First-principles data

Within the study of a defect (r²SCAN, against HSE06's band edges), substitutional chromium on the tin site (Cr_Sn) in Zn2SnSiN4 (Pmn21) is found to have an energy of formation of the defect with the Fermi energy at the gap centre, in the growth limit that favours it of 0.88 eV.
Within DFT (r2SCAN), the (001) face of TaVC (tantalum vanadium carbide) (P21/m) is found to have a vacuum work function of 4.85 eV.
The (121) face of MnPt4 intermetallic (I4/m) was studied in RPBE, where its hydrogen adsorption energy calculated with the RPBE functional equals -0.40 eV, its RPBE adsorption energy of OH equals 0.47 eV and its energy of adsorption of H minus that of OH using the Hammer–Hansen–Nørskov revised PBE (RPBE) functional equals -0.87 eV.
Within r²SCAN+rVV10, Sr2Bi2S5 (strontium bismuth sulfide) (P-3m1) is found to have a static relative permittivity εr screening a point charge of 27.3.
Within r²SCAN+rVV10, against HSE06's band edges, substitutional nickel on the aluminum site (Ni_Al) in In7AlSb8 (indium aluminum antimonide) (F-43m) is found to have an acceptor transition level relative to the valence band maximum of 0.11 eV and a min(ET − EV, EC − ET) for the deepest defect level of 0.11 eV.
Li4C3 (C2/m) was studied in DFT (r2SCAN), where its net magnetization equals 0.00 μ_B/atom.
A nitrogen interstitial (N_i) in HfNb5C4 (hafnium niobium carbide) (C2/m) was studied in DFT (r2SCAN), where its binding energy of a single interstitial N atom equals 2.86 eV, its ΔV_rel(N_i) equals 0.8 Å3 and its Δμ_tot of the cell upon incorporation of a single N atom equals 0.00 μB.
Within DFT (r2SCAN), the (0001) face of Fe7Co2 intermetallic (P-3m1) is found to have a surface energy γ of 2.83 J/m^2.